Simulation summary

BN(0001) (P6₃/mmc) grown on YCuS₂(100) (Pnma) by r2SCAN+rVV10 => work of separation W_sep 0.254 J/m2, shortest interatomic distance across the interface 3.40 Å, dipole potential step across the interface -0.136 eV
TiW(100) (Fd-3m) [bcc (100)] grown on HfN(100) (Fm-3m) by r2SCAN+rVV10 => work of separation W_sep 5.04 J/m2, shortest interatomic distance across the interface 2.14 Å, V_CPD 1.63 eV